DFT results

formula  system  method  remark  result
low-cristobalite SiO2 (101) facet terminated by single silanols at 4.9/nm²  N atom (in C8H19MoN2O; bonded to C and Mo) of the adsorbed product of the step O-Mo(NtBu)2(NMe2)* + H2O → O-Mo(NtBu)2(OH)* + HNMe2 (earlier: Mo(NtBu)2(NMe2)2 binds at O-H and loses NMe2 as HNMe2), adsorbed at a surface density of 0.61 × 10¹⁴ per cm²  r2SCAN ΔSCF on r2SCAN+rVV10 geometries  its lab check passed, but had no case like this; the product may have lower forms  core-level N 1s binding energy (from the vacuum level of the adsorbate-free surface, calibrated to one measured line) 403.48 eV
β-Si3N4(0001) with 6.0 Cl and 6.0 NH per nm²  surface N atom (bonded to 3 Si; 3.2 Å below the surface's top heavy atom; one of 12 alike)  HSE06 ΔSCF on r2SCAN+rVV10 geometries  its lab check passed, but had no case like this  core-level N 1s binding energy (from the vacuum level, calibrated to one measured line) 402.90 eV